Q: What does r2SCAN give for Co3Cu (space group Pm-3m)?
A: The net magnetic moment is 1.4 μB per atom.

Q: What does HSE06, with r2SCAN's spin-orbit correction and a shift set by hand give for rock-salt BaSe (wavelength: 355, thickness: 2000, diameter: 80, bias: 5, gap: HSE06, bands: semilocal, electron mobility: 42, hole mobility: 22, shift: 0.59) (remark: with an input set by hand)?
A: The calculated band gap in the photodiode is 3.26 eV.